HSE06+D3(BJ) predicts that a 2D form of rhombohedral Cu₂MoBr₆ (R3̄) (number of layers: 1) has a largest atomic spin magnetic moment of 1.759 μ_B.

r2SCAN gives the (100) surface of VW4Si3 (I4/mcm) (9.6 Å film) a calculated band gap of 0.0 eV.

LDA gives the (111) surface of cubic Cs₂BiF₆ (Fm3̄m) (film thickness 21.5 Å) a vacuum work function of 6.0 eV.

rev-vdW-DF2 predicts that orthorhombic BaCu₂Si (Pmmn) has a DOS near EF (about ±0.2 eV) of 0.415 states/eV per atom.

vdW-DF2 gives the (001) surface of monoclinic La₄RuAu (C2/c) (film thickness 12.2 Å) (remark: doubtful: it includes the strain energy of another functional's geometry) a surface energy γ of 1.0 J m-2.

HSEsol predicts that PdNi4Cu4 (I4/mmm) has a DOS near EF (about ±0.2 eV) of 0.344 states/eV per atom, a degree of spin polarisation around EF of -32.61 % and a largest atomic spin magnetic moment of 0.742 μ_B.

HSE06 predicts that the (11-20) surface of MgRh4Zn3 (R-3m) (8.5 Å film) (remark: doubtful: it includes the strain energy of another functional's geometry) has a surface energy γ of 1.8 J m-2.

HSE06 gives rhombohedral AuAg₄ (R3̄m) a calculated band gap of 0.0 eV.

vdW-DF3-opt1 predicts that the (010) surface of orthorhombic HfTa₂C₂ (Immm) (film thickness 8.6 Å) has a DOS near EF (about ±0.2 eV) of 0.371 states/eV per atom.

r2SCAN gives FeNbGe2 (P4/nmm) a magnetization M of 0.7 Bohr magnetons per atom.

SevenNet-0 (machine-learned potential) predicts that tetragonal La₅P₄S (I4/mmm) has a ΔEf of -1.7 eV per atom.

SG4 gives tetragonal ZrCuGe₂ (P4/nmm) a DOS near EF (about ±0.4 eV) of 0.382 states/eV per atom.

r2SCAN gives orthorhombic Au₆Mg₅Cu₃ (Amm2) a DOS near EF (about ±0.4 eV) of 0.281 states/eV per atom.

r2SCAN predicts that a neutral Zr-on-Pd antisite defect in cubic Zr₆PtPd (Pm3̄) (32-atom supercell) has a DOS near EF (about ±0.4 eV) of 1.115 states/eV per atom.

LDA predicts that the (110) surface of monoclinic Mg₄Pt₂Ga₃ (C2/m) (film thickness 8.1 Å) has a vacuum work function of 3.5 eV.

mBEEF predicts that Pd substituting for B in Mg3BN3 (P63/mmc) (1 in 8) has a substitution energy E_sub of 5.7 eV.

HSEsol+SOC gives the (010) surface of orthorhombic V₅Ge (Cmmm) (film thickness 12.2 Å) a vacuum work function of 4.9 eV.

HSE06 predicts that the neutral F vacancy in orthorhombic sodium acid fluoride (Pnnm) (32-atom supercell) has a calculated widest DOS gap near the Fermi level EF of 6.478 eV, a calculated electronic gap between occupied and empty levels of 1.695 eV, a net spin magnetic moment per cell of 1 μ_B and a largest atomic spin magnetic moment of 0.112 μ_B.

PBEsol predicts that the (112̄0) surface of hexagonal La₂GaAl₂Ge (P6̄m2) (film thickness 6.5 Å) has a surface energy γ of 1.3 J m-2.

PBEsol gives triclinic MoWIn₂O₈ (P1̄) a DOS near EF (about ±0.4 eV) of 0.345 states/eV per atom and a degree of spin polarisation around EF of 23.56 %.

PBEsol+SOC gives Ba at the Cs position (site 2 of 2) in tetragonal CsFeF₄ (P4/nmm) (1/4 substitution) (remark: not the ground state) a net spin magnetic moment per cell of 18.99 μ_B, a largest atomic spin magnetic moment of 4.063 μ_B and a maximum absolute site-resolved orbital moment m_orb of 0.049 μ_B.

r2SCAN predicts that Ga at the Nb position in monoclinic indium orthoniobate (P2/c) (1/4 substitution) has a substitution energy E_sub of 8.0 eV.

BEEF-vdW gives a neutral Se-on-Sc antisite defect (next to 4 As and 2 Se) in tetragonal Sc₂AsSe (P4/mmm) (32-atom supercell) a DOS near EF (about ±0.4 eV) of 0.484 states/eV per atom.

SCAN+rVV10 gives Ni at the Sn position in tetragonal Sn₂TiO₄ (P4₂/mbc) (1/8 substitution) a net spin magnetic moment per cell of 2 μ_B and a largest atomic spin magnetic moment of 1.651 μ_B.

LDA gives Sn3PtS8 (P2/m) (remark: doubtful) an effective mass of electrons of 0.75 mₑ.

GFN1-xTB (tight binding) predicts that triclinic InGaAl₄P₆ (P1) has a bulk modulus B0 of 70 GPa.

optB88-vdW predicts that the (110) surface of monoclinic Ca₃Au₄Ge₂ (C2/m) (film thickness 8.2 Å) (remark: doubtful: it includes the strain energy of another functional's geometry) has a surface energy γ of 1.1 J m-2.

OFR2 predicts that the neutral Pt vacancy in rhombohedral RuPt (R3̄m) (32-site supercell, μ_Pt at the Pt-rich limit) (remark: doubtful: it includes the strain energy of another functional's geometry) has a formation enthalpy of 1.5 eV.

HSE06 predicts that the (010) surface of monoclinic Rb₂Cu₂ZrS₄ (C2/m) (film thickness 3.8 Å) has a surface energy γ of 0.2 J m-2.

r2SCAN gives Ag substituting for Si (site 1 of 2) in 4H-SiC (P63mc) (6.25% Ag) a lattice parameter a of 3.096 Å, a length of lattice vector c of 10.21 Å, an average distance from the impurity site to the 4 nearest atoms of 2.136 Å and a lattice volume change on a per-atom basis of 2.572 %.

r2SCAN gives Sc at the Pb position (site 2 of 2) in rhombohedral LiTlPb₂O₆ (R3) (1/8 substitution) a substitution energy E_sub of -5.2 eV.

r2SCAN+D3(BJ) predicts that Ga3Al2N2P3 (I-4m2) has an effective mass of electrons of 0.16 mₑ.